## barium titanate in Pm, No. 6, neutral vacancy on the oxygen sublattice (V_{O}) (next to 2 Ti), relative to the pure elements, supercell of 30 atoms
MACE-MPA-0 (machine-learned potential) results
formation energy: 5.1 eV

## ordered Al₁.₅In₀.₅O₃ in R3, No. 146, neutral vacancy on the oxygen sublattice (V_{O}) (4-fold site), relative to the pure elements, supercell of 40 atoms
DFT-r2SCAN results
formation energy: 5.2 eV

## fluorite calcium fluoride, neutral vacancy on the calcium sublattice (V_{Ca}), Ca-rich case, periodic cell with 24 atoms
PBE+D2 results
remark: doubtful: it includes the strain energy of another functional's geometry
formation energy: 13.9 eV

## Ga₅AlAs₆ in R3, No. 146, neutral aluminum-on-arsenic antisite (Al_{As}) (site 3 of 4), relative to the pure elements, supercell of 48 atoms
DFT-PBE results
formation energy: 2.7 eV

## MoVS3Te in P3m1, neutral S-on-Mo antisite, 24-atom cell, from the pure elements
PBE+D3(BJ) results
formation energy: 3.9 eV

## ordered Hf₀.₂Ti₀.₈N in C2/m, No. 12, neutral vacancy on the nitrogen sublattice (V_{N}) (next to 2 Hf and 4 Ti), relative to the pure elements, supercell of 30 atoms
DFT-PBEsol results
formation energy: 3.2 eV

## ordered Ge₀.₇₅Si₀.₂₅ in P6₃mc, No. 186, neutral vacancy on the germanium sublattice (V_{Ge}) (next to 1 Ge and 3 Si), Ge-rich case, periodic cell with 32 atoms
DFT (LDA) results
remark: doubtful
formation energy: 2.3 eV

## ordered InAs₀.₅Sb₀.₅ in P-4m2, No. 115, neutral vacancy on the antimony sublattice (V_{Sb}), relative to the pure elements, supercell of 32 atoms
PBE+D3 results
remark: doubtful: it includes the strain energy of another functional's geometry
formation energy: 1.7 eV